Calculated properties

| compound | symmetry | case | theory | remark | result |
|---|---|---|---|---|---|
| β-Si3N4(0001) with 6.0 NH2/nm² and 6.0 NH/nm² | - | band of the twist of NH2 bonded to Hf and Si (mixed with the rock of NH2 bonded to Hf and Si; the lower in wavenumber of 2 such; one mode per cell) at the reacting site before the step N-H* + N-Hf(NH2)3* → (N)2Hf(NH2)2* + NH3 (earlier: HfCl4 binds at N-H and loses Cl as HCl, then NH3 replaces the grafted group's Cl with NH2, releasing HCl (three times)), supercell cross-section 1.5 nm² | PBEsol | such values missed their lab check in r2SCAN+rVV10 | harmonic normal-mode frequency 909 1/cm |
| aqueous cleavage of the Si-O bond of SiH(SiH3)2-OH (a cluster model of silicon) by OH⁻ | - | extra explicit waters: 3, etchant: 1 M, mechanism: associative | LC-ωPBE-D3(BJ)/SMD//B3LYP-D4 | this method missed its lab check | Gibbs free energy of the reactant complex relative to the separated reactants at 25 °C -9.6 kJ mol⁻¹; G(TS1) − G(separated reactants) for Si–O formation at 25 °C 41.5 kJ mol⁻¹; G(adduct intermediate) − G(separated reactants) at 25 °C 19.9 kJ mol⁻¹; free-energy change from the separated reactants to the second transition state (Si–O bond scission accompanied by hydrogen transfer) at 25 °C 41.4 kJ mol⁻¹; Gibbs free energy of the product complex relative to the separated reactants at 25 °C -9.9 kJ mol⁻¹ |
| Si(001)-2×1 with adsorbed H on all spectator sites | - | band of the wag of GeH2 bonded to Ge and Si (mixed with the twist of GeH2 bonded to Ge and Si; bend of SiH bonded to three Si; one mode per cell) at the reacting site after the step Ge2H6(g) → Ge2H5* + H* (at the two atoms of one dimer (bare Si and bare Si)), supercell cross-section 2.4 nm² | PBEsol | not checked against measurements; the product may have lower forms; rough, from few k-points | in-plane infrared intensity Ix + Iy per cell 430 km/mol |
| a-InGaZnO4 | - | interstitial H (charge 0; as H on metal; nearest metals Zn at 1.8 Å, Zn at 2.3 Å, In at 3.2 Å, Ga at 3.2 Å and In at 3.3 Å) | HSE06 | not checked against measurements; a learned potential made the glass; the structure isn't a minimum in HSE06 | ½[ε(q+1/q) − ε(q/q−1)], positive if this form is never stable, counting only the hydride at -1 1.97 eV |
| aqueous cleavage of the B-O bond of B(OH)F-OSi(OH)3 (a cluster model of borosilicate glass) by HO2⁻ (keeping its O-O bond) | - | extra explicit waters: 3, etchant: 1 M, mechanism: associative | ωB97M-V/C-PCM//B3LYP-D4 | this method missed its lab check | Gibbs free energy of the reactant complex relative to the separated reactants at 25 °C -31.3 kJ mol⁻¹; relative Gibbs energy of TS1 (B-O bond forming and H transfer, 25 °C, separated reactants taken as zero) -17.8 kJ mol⁻¹; G(adduct intermediate) − G(separated reactants) at 25 °C -80.2 kJ mol⁻¹; Gibbs free energy of TS2 (B–O bond cleavage) relative to the separated reactants at 25 °C 4.7 kJ mol⁻¹; Gibbs free energy of the product complex relative to the separated reactants at 25 °C -59.7 kJ mol⁻¹ |
| (Mg, W) co-doped monoclinic HfO2 (P21/c) with 6.25% Mg and 6.25% W on the cation sites | - | unstressed, disorder represented by a single Hf28Mg2W2O64 quasirandom cell | r²SCAN+rVV10 | - | ρ 9.851 g/cc; effective frequency of the polar phonons 338 1/cm |
| reaction MoCp(CO)2(NO)* → Mo(cyclo[CCHCHCHCH])(CO)2(NO)* + H* on Mo(110) precovered with 9.1 CO per nm² | - | cell cross-section 1.75 nm^2 | r²SCAN+rVV10//rev-vdW-DF2 | the same calculation in rev-vdW-DF2 missed its lab check on clean surfaces' barriers; an adsorbed state may be short-lived; the barrier may be too high, as the path starts above the reactants' lowest state; the layer rearranges into a higher form than its reference, and a lower one may exist | activation energy (Ea) relative to the adsorbed reactant state 2.71 eV |
| amorphous oxide of Ga and Zn in the atomic ratio 2:1 | - | 13 O atoms (those within 4 Å of the defect) at an O vacancy holding one H (charge +1; as H on metal; the missing O was bonded to 2 Ga and 1 Zn; nearest metals Ga at 1.9 Å, Zn at 2.0 Å, Ga at 2.5 Å, Ga at 2.5 Å and Zn at 3.5 Å) | r²SCAN | not checked against measurements; a learned potential made the glass; includes a lasting rearrangement of the glass; without the cell's charged background, about 0.2 eV higher per unit of positive charge | mean O 1s binding energy shift in the initial-state approximation, relative to the same atoms without the defect 0.32 eV |
| AlH(CH3)2 adsorbate on the Al/Ir-terminated IrAl(110) slab with a pre-existing Ir adlayer of 15.6 atoms nm⁻² | - | cell cross-section 1.02 nm^2 | rev-vdW-DF2 | a bond is so stretched that an adsorbate may be little more than its pieces; a pose with a barely broken bond is lower; an adsorbed state may be short-lived; it may split as it lands | q_Bader(ads) 1.00 e; change in surface work function after adsorption -0.68 eV; maximum harmonic vibrational wavenumber of the adsorbate 3021 1/cm |
| GaN | - | rhodium at an interstitial site (Rh(i)), charge +2, spin 1/2, about Cs symmetry, nucleus: N with 4 Ga at 1.95 to 2.02 Å and 1 Rh at 2.41 Å, 2.41 Å from the atom with the most spin | r²SCAN on HSE06 geometries | - | e²Qq/h (¹⁴N) -0.68 MHz; atomic spin population (Voronoi partitioning) 0.142 electrons |
| ordered In0.5Al0.5P | #115 | hafnium-on-aluminum substitution (HfAl), dopant-favourable growth limit, (Δμ_Hf, Δμ_Al) = (-2.71, -1.33) eV with respect to the elements | r²SCAN with HSE06 band edges | not checked against measurements | formation energy at the VBM for charge state +1 0.72 eV; formation energy at the VBM for charge state -1 4.73 eV; ΔHf (EF = E_VBM + Eg/2) 1.85 eV |
| elementary step Ir(CH2CHCH2)3* → Ir(CH2CHCH2)2* + CH2CHCH2* on Ir(111) at an O precoverage of 5.0 nm⁻² | - | cell cross-section 1.61 nm^2 | optB88-vdW//rev-vdW-DF2 | the same calculation in rev-vdW-DF2 missed its lab check on clean surfaces' barriers; DFT didn't follow the whole path; the clean surface's value is doubtful; it binds differently on the clean surface | ΔEa,app (covered − clean), with gas-phase reference states -0.10 eV |
| gaseous Fe(C6H6)(C4H6) | - | name: (benzene)(butadiene)iron | G0W0@ωB97X-D3(BJ)//ωB97X-D3(BJ) | not checked against measurements | BE of occupied level 1 (levels counted from the highest, degeneracies grouped) 6.5 eV; BE of occupied level 2 (levels counted from the highest, degeneracies grouped) 7.0 eV; BE of occupied level 3 (levels counted from the highest, degeneracies grouped) 7.3 eV; BE of occupied level 4 (levels counted from the highest, degeneracies grouped) 8.6 eV; BE of occupied level 5 (levels counted from the highest, degeneracies grouped) 10.5 eV; BE of occupied level 6 (levels counted from the highest, degeneracies grouped) 10.7 eV |
| amorphous In-Ga-Zn oxide (In:Ga:Zn = 1:3:2) | - | O atom (bonded to 2 In and 2 Ga; 2.14 Å from the defect) at an O vacancy (charge +2; the missing O was bonded to 1 In, 1 Ga and 2 Zn; nearest metals Ga at 1.9 Å, Zn at 2.3 Å, Zn at 2.3 Å, In at 2.8 Å and Zn at 3.4 Å) | r²SCAN | such values missed their lab check; a learned potential made the glass | electric quadrupole coupling constant C_Q of the O-17 nucleus -2.48 MHz; electric-field-gradient (EFG) asymmetry η 0.77 |
| CH3C(C)CH(ads) → CH3CC(ads) + CH(ads) on Al/Cu-terminated θ CuAl2(101) | - | - | harmonic transition-state theory on r²SCAN+rVV10//rev-vdW-DF2 | the same calculation in rev-vdW-DF2 missed its lab check on barriers | log10 of the rate constant of the forward reaction in s⁻¹ at 200 °C -3.5; log10 of the rate constant of the forward reaction in s⁻¹ at 300 °C -0.7; log10 of the rate constant of the forward reaction in s⁻¹ at 400 °C 1.3; log10 of the reverse reaction rate per site in s⁻¹ at unit coverages and 300 °C 6.9 |
| amorphous In-Ga-Zn oxide (In:Ga:Zn = 1:1:4) | - | O atom (bonded to 1 Ga and 2 Zn; 2.91 Å from the defect) at an O vacancy with one H 2.9 Å away (charge -1; as H on metal; the missing O was bonded to 4 Zn; the metals nearest to the vacant site are Zn at 1.1 Å, Zn at 1.6 Å, Zn at 2.2 Å, Zn at 3.2 Å and Zn at 3.3 Å) | LAK on r²SCAN geometries | such values missed their lab check; a learned potential made the glass; metals trap two of the electrons, and in HSE06 such forms are almost never as stable as charge +1; includes a lasting rearrangement of the glass | electric quadrupole coupling constant C_Q of the O-17 nucleus -4.51 MHz |
| amorphous oxide of Ga and Zn in the atomic ratio 1:5 | - | O atom (bonded to 4 Zn; to 5 Zn without the defect; 3.14 Å from the defect) at interstitial H (charge +1; as a hydroxyl; nearest metals Zn at 2.3 Å, Zn at 2.3 Å, Zn at 2.4 Å, Zn at 2.6 Å and Zn at 2.9 Å) | LAK on r²SCAN geometries | such values missed their lab check; a learned potential made the glass | electric quadrupole coupling constant C_Q of the O-17 nucleus -2.65 MHz |
| Y2Si2O7 (amorphous) | - | reaction Si-O + NH3 → Si-NH2 + H-O of one molecule with one Si-O bond, at one 1.61 Å bond between the attacked Si (bonded to 4 O) and the leaving O (bonded to 1 Si and 2 Y, at 88° and 141° to the bond), selected for its low transition state | rev-vdW-DF2 on r²SCAN+rVV10 geometries | barely checked against measurements; a learned potential made the glass; other bonds change too; probably about 0.2 eV too low, to judge by coupled cluster on molecules; the search is unsure in glasses with a metal; the highest of 2 saddles; includes the molecule's move from another atom, where it may react more easily; the attacked bond doesn't fully break | Ea (from the molecule's lowest state next to the bond) 1.05 eV |
| a Ga vacancy near the interface of Si3N4 on the polar faces of Al0.25Ga0.75N | - | 3.2 Å into the Al0.25Ga0.75N from interface 1, the metal face, (0001), of Al0.25Ga0.75N against Si3N4, at a site bonded to 4 N, Fermi level at the VBM of Al0.25Ga0.75N, against α-Ga | HISS | one site in one model; the defect moves or rebonds away from this site; includes a wider rearrangement of the stack; a hybrid's energy for a metal is a doubtful reference; not checked against measurements | defect formation energy E_f for q = +2 5.38 eV |
| SiMe3(NMe2) adsorbed on bare WC(0001), ending in W | - | associative (non-dissociative) adsorption at 1.14 nm⁻² | r²SCAN+rVV10 | this method missed its lab check; at best metastable, as a reacted form is lower in r2SCAN+rVV10 | E_slab+ads − E_slab − E_ads,free -1.31 eV |
| V_O + N near the interface of a-La2O3 on a-SiO2 | - | 1.8 Å into the a-La2O3 from interface 1 | HSE06 | one site in one model | integrated spin density in charge state +2 1 μB; closest-neighbor bond length of the N atom, to O, charge state +2 1.328 angstrom; atomic charge of N in the intrinsic atomic orbital basis, charge state +2 -0.32 e; largest Hirshfeld atomic magnetic moment, on N, in charge state +2 0.58 μB |
| O vacancy in the interfacial region between Al2O3 and the As-terminated GaAs(001) substrate | - | 4.0 Å into the amorphous Al2O3 from interface 1, the upper (001) face of GaAs terminated in arsenic, at a site bonded to 3 aluminum atoms | HISS | one site in one model; not converged with the cell's size; a lower structure may be missing; the same calculation in HSE06 missed its lab check | U_eff (q = +1) -1.07 eV |
| layered hexagonal (held flat) Al0.75Sc0.25N with Si on 6.25% of the cation sites and compensating vacancies on 2.08% of the cation sites | - | clamped to the wurtzite phase's (0001) plane at +3% biaxial strain, one quasi-random Al32Sc12Si3N48 cell | HSE06 on r²SCAN+rVV10 geometries | this method missed its lab check | calculated VBM–CBM gap (counting any defect levels) 3.07 eV |
| F segregated to the coincidence interface between Cu(001) and TiN(001) | - | most favorable segregation site, 1 solute per 0.83 nm², supercell with 13:9 surface cells, rotation angle 33.7°, in-plane strains in TiN of 1.5% and 1.5% | r²SCAN | an idealized interface, with no sites tried inside the TiN | shortest F–Ti interatomic distance involving the solute 1.95 angstrom; shortest F–Cu interatomic distance involving the solute 2.25 angstrom; Bader charge of the F solute -0.79 e; Voronoi atomic volume of segregated F 12.9 Å3 |